Calculated properties

Formula & Symmetry & System & Theory & Remark & E$_{vac}$ − E$_{CBM}$ [eV] & experimental value \\
\hline
HfSe$_{2}$ & No. 14 & (0 0 1) surface, slab thickness = 12.9 Å & PBE & - & 4.35 & - \\
Bi$_{2}$SeTe$_{2}$ & - & atomically thin sheet & PBEsol & - & 4.61 & - \\
alpha-quartz SiO$_{2}$ & No. 152 & (0001) surface, slab thickness = 7.3 Å & HSE06@PBE & - & 4.34 & SiO2 (amorphous): electron affinity 0.9 eV (300 K, approximate) \\
ordered Hf$_{0.5}$Ti$_{0.5}$O$_{2}$ & No. 119 & (1 0 0) surface, slab thickness = 7.8 Å & HSE03 & - & 3.38 & - \\
scheelite-type AgReO$_{4}$ & - & (0 0 1) surface, slab thickness = 11.3 Å & SCAN & - & 5.16 & - \\
ordered In$_{0.75}$Ga$_{0.25}$As & No. 8 & (0 1 0) surface, slab thickness = 10.6 Å & vdW-DF-cx & - & 4.00 & - \\
tetradymite-type Sb$_{2}$SeTe$_{2}$ & - & atomically thin sheet, 1 ML & PBEsol+D3 & - & 4.33 & - \\
WO$_{2}$ & No. 160 & atomically thin sheet, thickness of 2 layers & PBE & - & 5.33 & - \\
ZrSiO$_{4}$ & No. 141 & (1 1 0) surface, slab thickness = 9.4 Å & WC & - & 3.61 & - \\
alpha-PbF$_{2}$ & No. 62 & (0 1 0) surface, slab thickness = 9.6 Å & r²SCAN & - & 1.60 & - \\
GeSb$_{2}$Se$_{4}$ & No. 160 & atomically thin sheet, 1 ML & r²SCAN & doubtful & 4.67 & - \\
wurtzite ZnS & No. 186 & (10-10) surface, slab thickness = 13.1 Å & PBEsol & - & 3.75 & ZnS (zincblende, F-43m): electron affinity 3.9 eV \\